| Crystal | System | Functional | Remark | Result |
|---|---|---|---|---|
| Si–O bond-breaking reaction of the SiO2 model cluster Si(OSiH3)3-OSiH3 with HF and HCl in water | 1 M pre-complexed etchant, +3 explicit H2O, associative route | ωB97M-V/SMD//B3LYP-D4 | this method missed its lab check | Gibbs free energy of association of the separated reactants into the reactant complex at 25 °C 35.6 kJ mol⁻¹; first transition-state Gibbs energy referenced to infinitely separated reactants (silicon–fluorine bond formation and 2 hydrogen transfers, 25 °C) 67.4 kJ mol⁻¹; Gibbs free energy at 25 °C of adduct intermediate Int1 referenced to the infinitely separated reactants 65.9 kJ mol⁻¹; Gibbs free energy of the second intermediate (adduct) relative to the separated reactants at 25 °C 50.6 kJ mol⁻¹; Gibbs energy ΔG of the Si–O bond-breaking transition state TS3 at 25 °C referenced to infinitely separated reactants 50.9 kJ mol⁻¹; Gibbs free energy of the product complex relative to the separated reactants at 25 °C 29.0 kJ mol⁻¹ |
| aqueous-phase reaction of HF plus H3O⁺ with the zirconium silicate model cluster Zr(OSiH3)2(OH)–OSiH3 that breaks the Zr–O bond | 3 additional explicit water molecules, 1 M preassociated etchant, incoming ligand binds to the metal first | ωB97M-V/SMD//B3LYP-D4 | this method missed its lab check; includes the metal's uptake of water; the metal may hold too few waters; forms with a further bridge, which can be much lower, were left out | Gibbs free energy of association of the separated reactants into the reactant complex at 25 °C -66.1 kJ mol⁻¹; ΔG‡(TS1) vs. separated reactants (Zr–F formation, 25 °C) -37.2 kJ mol⁻¹; relative free energy ΔG of IM1 at 25 °C (bond still intact, new ligand other than water at the metal centre, separated reactants taken as zero) -42.6 kJ mol⁻¹; Gibbs energy ΔG at 25 °C of transition state 2 (2 hydrogen transfers) referenced to infinitely separated reactants -38.6 kJ mol⁻¹; Gibbs free energy change at 25 °C from the separated reactants to the second intermediate, with the bond intact and a new non-water ligand on the metal center -84.6 kJ mol⁻¹; ΔG of INT3 vs. separated reactants (bond intact, new ligand other than H2O on the metal, 25 °C) -82.3 kJ mol⁻¹ |
| OH⁻ attack on a Si(OH)F2-OSiH3 cluster representing SiO2 with Si–O bond rupture in aqueous medium | no additional explicit H2O molecules, 1 mol/L etchant, associative route | PBE0-D3(BJ)/SMD//B3LYP-D4 | this method missed its lab check; with so few waters the separated reactants lie too high, so the etchant seems too reactive | Gibbs free energy of association of the separated reactants into the reactant complex at 25 °C -87.9 kJ mol⁻¹; ΔG at 25 °C from the separated reactants to the first transition state (Si–O bond formation with hydrogen transfer) -13.4 kJ mol⁻¹; G_rel of the intermediate (adduct, 25 °C, separated reactants as reference) -108.9 kJ mol⁻¹; Gibbs energy at 25 °C of the second transition state, where the silicon–oxygen bond breaks, referenced to infinitely separated reactants -44.8 kJ mol⁻¹; Gibbs free energy of the product complex relative to the separated reactants at 25 °C -79.6 kJ mol⁻¹ |
| Si–H bond cleavage in the silicon cluster model Si(SiH3)3-H by HF2⁻ in aqueous solution | A-type (associative) path, +1 explicit H2O, 1 M etchant | LC-ωPBE-D3(BJ)/SMD//B3LYP-D4 | this method missed its lab check; with so few waters the separated reactants lie too high, so the etchant seems too reactive | Gibbs free energy of association of the separated reactants into the reactant complex at 25 °C 36.3 kJ mol⁻¹; ΔG‡(TS1) vs. separated reactants (Si–F formation, 25 °C) 79.4 kJ mol⁻¹; G_rel of the intermediate (adduct, 25 °C, separated reactants as reference) 75.5 kJ mol⁻¹; Gibbs free energy of the product complex relative to the separated reactants at 25 °C -20.9 kJ mol⁻¹ |
| OH⁻ attack on a Si(OH)2F-GeH3 cluster representing SiGe with Si–Ge bond rupture in aqueous medium | 3 added explicit waters, c(etchant) = 1 mol/L, along the associative path | r2SCAN-D4/SMD//B3LYP-D4 | this method missed its lab check | Gibbs free energy of association of the separated reactants into the reactant complex at 25 °C -28.5 kJ mol⁻¹; ΔG‡(TS1) vs. separated reactants (Si–O formation, 25 °C) 21.3 kJ mol⁻¹; Gibbs free energy at 25 °C of adduct intermediate Int1 referenced to the infinitely separated reactants -19.7 kJ mol⁻¹; Gibbs energy at 25 °C of the second transition state, where the silicon–germanium bond breaks, referenced to infinitely separated reactants -16.5 kJ mol⁻¹; G(INT2) − G(separated reactants) at 25 °C (bond broken, new group on the center) -51.6 kJ mol⁻¹; TS3 free energy referenced to the free reactants (H transfer, 25 °C) -44.7 kJ mol⁻¹ |
| aqueous cleavage of the Si-N bond of SiCl(OH)2-NHSiH3 (a cluster model of nitride with leftover Cl) by HO2⁻ (keeping its O-O bond) | 3 added explicit waters, c(etchant) = 1 mol/L, along the associative path | ωB97M-V/C-PCM//B3LYP-D4 | this method missed its lab check | Gibbs free energy of association of the separated reactants into the reactant complex at 25 °C -33.8 kJ mol⁻¹; ΔG‡(TS1) vs. separated reactants (Si–O formation, 25 °C) 8.8 kJ mol⁻¹; Gibbs free energy at 25 °C of adduct intermediate Int1 referenced to the infinitely separated reactants -49.7 kJ mol⁻¹; ΔG of TS2 vs. separated reactants (H transfer, 25 °C) 14.9 kJ mol⁻¹; Gibbs free energy of the second intermediate (adduct) relative to the separated reactants at 25 °C -3.6 kJ mol⁻¹; TS3 free energy referenced to the free reactants (H transfer, 25 °C) 17.9 kJ mol⁻¹ |
| Zr-O bond breaking by H2O in the water-solvated Zr(OH)3-OZr(OH)3 cluster model of ZrO2 | pure-water hydrolysis, 2 explicit water molecules added | PBE0-D3(BJ)/SMD//B3LYP-D4 | this method missed its lab check; includes the metal's uptake of water; the metal may hold too few waters; forms with a further bridge, which can be much lower, were left out | Gibbs free energy of association of the separated reactants into the reactant complex at 25 °C -43.4 kJ mol⁻¹; Gibbs free energy of the product complex relative to the separated reactants at 25 °C -4.4 kJ mol⁻¹ |
| H3PO4 attack on a Ga(OH)2(H2O)-PH2 cluster representing GaP with Ga–P bond rupture in aqueous medium | without additional explicit water molecules, etchant 1 mol L⁻¹, route in which the metal binds the incoming group first | ωB97M-V/SMD//B3LYP-D4 | this method missed its lab check; includes the metal's uptake of water; the metal may hold too few waters | Gibbs free energy of association of the separated reactants into the reactant complex at 25 °C -31.5 kJ mol⁻¹; ΔG at 25 °C from the separated reactants to the first transition state (Ga–O bond formation with hydrogen transfer) -15.5 kJ mol⁻¹; relative free energy ΔG of IM1 at 25 °C (bond still intact, new ligand other than water at the metal centre, separated reactants taken as zero) -45.1 kJ mol⁻¹; Gibbs energy ΔG at 25 °C of transition state 2 (3 hydrogen transfers) referenced to infinitely separated reactants 18.9 kJ mol⁻¹; Gibbs free energy change at 25 °C from the separated reactants to the second intermediate, with the bond intact and a new non-water ligand on the metal center -26.1 kJ mol⁻¹; Gibbs free energy of the product complex relative to the separated reactants at 25 °C -28.7 kJ mol⁻¹ |
| the aqueous cleavage of the Si-B bond of SiH2(OH)-BH3⁻ (a cluster model of boron-doped silicon) by water (helped by NH3) | 3 further explicit waters, etchant at 1 mol/L, direct path with no adduct | ωB97M-V/C-PCM//B3LYP-D4 | this method missed its lab check | Gibbs free energy of association of the separated reactants into the reactant complex at 25 °C 22.1 kJ mol⁻¹; ΔG_TS1 relative to infinitely separated reactants (transfer of 2 H), 25 °C 146.9 kJ mol⁻¹; Gibbs free energy of the intermediate (bond intact) relative to the separated reactants at 25 °C 52.9 kJ mol⁻¹; Gibbs energy of the second transition state relative to the separated reactants (Si-O forms, Si-B breaks and 2 H transfers, 25 °C) 60.6 kJ/mol; Gibbs free energy of the product complex relative to the separated reactants at 25 °C -68.6 kJ mol⁻¹ |
| the aqueous cleavage of the Si-Ge bond of SiH(OH)2-GeH3 (a cluster model of SiGe) by OH⁻ with N(CH3)4⁺ | 3 further explicit waters, etchant at 1 mol/L, its parts already together, associative path | PBE0-D3(BJ)/SMD//B3LYP-D4 | this method missed its lab check | Gibbs free energy of association of the separated reactants into the reactant complex at 25 °C -17.6 kJ mol⁻¹; first transition-state Gibbs energy referenced to infinitely separated reactants (silicon–oxygen bond formation and 2 hydrogen transfers, 25 °C) 31.4 kJ mol⁻¹; Gibbs free energy at 25 °C of adduct intermediate Int1 referenced to the infinitely separated reactants 2.8 kJ mol⁻¹; G(INT2) − G(separated reactants) at 25 °C (bond broken, new group on the center) -47.2 kJ mol⁻¹; TS3 free energy referenced to the free reactants (H transfer, 25 °C) -34.3 kJ mol⁻¹; Gibbs free energy of the product complex relative to the separated reactants at 25 °C -98.9 kJ mol⁻¹ |
| breaking by OH⁻ in the presence of N(CH3)4⁺, in water, of the Si-Si bond of an edge SiH2-Si on a ten-atom silicon cage capped with H (a (100)-face cluster model of silicon) | 1 M pre-complexed etchant, +3 explicit H2O, associative route | LC-ωPBE-D3(BJ)/SMD//B3LYP-D4 | this method missed its lab check | Gibbs free energy of association of the separated reactants into the reactant complex at 25 °C 22.0 kJ mol⁻¹; ΔG‡(TS1) vs. separated reactants (Si–O formation, 25 °C) 43.0 kJ mol⁻¹; Gibbs free energy at 25 °C of adduct intermediate Int1 referenced to the infinitely separated reactants 26.9 kJ mol⁻¹; G(INT2) − G(separated reactants) at 25 °C (bond broken, new group on the center) 25.1 kJ mol⁻¹; TS3 free energy referenced to the free reactants (H transfer, 25 °C) 37.5 kJ mol⁻¹; Gibbs free energy of the product complex relative to the separated reactants at 25 °C -39.5 kJ mol⁻¹ |
| aqueous-phase reaction Si(CH2NH2)(OH)2-OSiH3 + HF + H3O⁺ breaking the Si-O bond (cluster model of a low-k film or silane monolayer) | 1 M pre-complexed etchant, +3 explicit H2O, associative route | LC-ωPBE-D3(BJ)/SMD//B3LYP-D4 | this method missed its lab check | Gibbs free energy of association of the separated reactants into the reactant complex at 25 °C -49.4 kJ mol⁻¹; ΔG‡(TS1) vs. separated reactants (Si–F formation, 25 °C) -23.8 kJ mol⁻¹; Gibbs free energy at 25 °C of adduct intermediate Int1 referenced to the infinitely separated reactants -38.9 kJ mol⁻¹; Gibbs free energy of the second intermediate (adduct) relative to the separated reactants at 25 °C -35.4 kJ mol⁻¹; Gibbs energy ΔG of the Si–O bond-breaking transition state TS3 at 25 °C referenced to infinitely separated reactants -32.5 kJ mol⁻¹; Gibbs free energy of the product complex relative to the separated reactants at 25 °C -55.2 kJ mol⁻¹ |
| the aqueous cleavage of the Cd-S bond of Cd(OH)(H2O)2-SH (a cluster model of CdS) by HCl | 3 further explicit waters, etchant at 1 mol/L, its parts already together, a path on which the metal first binds the new group | r2SCAN-D4/SMD//B3LYP-D4 | this method missed its lab check; includes the metal's uptake of water; the metal may hold too few waters | Gibbs free energy of association of the separated reactants into the reactant complex at 25 °C -68.6 kJ mol⁻¹; ΔG‡(TS1) vs. separated reactants (Cd–Cl formation, 25 °C) -61.9 kJ mol⁻¹; Gibbs free energy change from the separated reactants to the bond-intact intermediate bearing a new non-water ligand on the metal center at 25 °C -84.2 kJ mol⁻¹; Gibbs energy at 25 °C of the second transition state, where the cadmium–sulfur bond breaks, referenced to infinitely separated reactants -25.9 kJ mol⁻¹; Gibbs free energy of the product complex relative to the separated reactants at 25 °C -31.0 kJ mol⁻¹ |
| silicon–fluorine bond scission in Si(OH)3-F on reaction with OH⁻ under aqueous conditions | 2 added explicit waters, c(etchant) = 1 mol/L, along the associative path | r2SCAN-D4/SMD//B3LYP-D4 | this method missed its lab check | Gibbs free energy of association of the separated reactants into the reactant complex at 25 °C -36.8 kJ mol⁻¹; ΔG at 25 °C from the separated reactants to the first transition state (Si–O bond formation with hydrogen transfer) 8.5 kJ mol⁻¹; G_rel of the intermediate (adduct, 25 °C, separated reactants as reference) -30.9 kJ mol⁻¹; Gibbs energy at 25 °C of the second transition state, where the silicon–fluorine bond breaks, referenced to infinitely separated reactants -25.6 kJ mol⁻¹; Gibbs free energy of the product complex relative to the separated reactants at 25 °C -53.1 kJ mol⁻¹ |
| the aqueous oxidation of the Si-H bond of SiH3-H by ClO⁻ | 3 further explicit waters, etchant at 1 mol/L, multistep oxidation | ωB97M-V/C-PCM//B3LYP-D4 | this method missed its lab check | Gibbs free energy of association of the separated reactants into the reactant complex at 25 °C 39.8 kJ mol⁻¹; G_rel of the intermediate (adduct, 25 °C, separated reactants as reference) 45.7 kJ mol⁻¹; second-transition-state Gibbs free energy relative to the reactant asymptote, H-O forms, Si-H breaks and O-Cl breaks, 25 °C 90.4 kJ mol⁻¹; Gibbs free energy of the product complex relative to the separated reactants at 25 °C -383.0 kJ mol⁻¹ |
| reaction of the silicon oxynitride model cluster Si(NHSiH3)(OSiH3)(OH)-OSiH3 with HF in water to break the Si–O bond | 3 added explicit waters, c(etchant) = 1 mol/L, along the associative path | r2SCAN-D4/SMD//B3LYP-D4 | this method missed its lab check | Gibbs free energy of association of the separated reactants into the reactant complex at 25 °C 14.4 kJ mol⁻¹ |